Computed values

With optB88-vdW//rev-vdW-DF2, we obtain for the reaction Pt(CH3)2(CO)2* + H* → Pt(CH3)(CO)2* + CH4* on Si-terminated PtSi(011) (axes b < a < c) precovered with 2.5 H per nm² (1.58 nm² cell) (remark: the same calculation in rev-vdW-DF2 missed its lab check on clean surfaces' barriers) a coverage-induced shift of the transition-state energy from its clean-surface value, both relative to the gas phase of 0.03 eV.
With r²SCAN+rVV10 on rescaled r²SCAN geometries, we obtain for Br trapped at a vacancy of Al in AuAl2 [Fm-3m] (Br next to 4 Au and 6 Al, including the vacancy's formation, Br taken from HBr with release of H2, removed Al referred to the pure element) (remark: not checked against measurements) an energy of solution ΔE_sol (ZPE not included) of 2.72 eV and a heat of solution with the ZPE correction calculated in r2SCAN of 2.72 eV.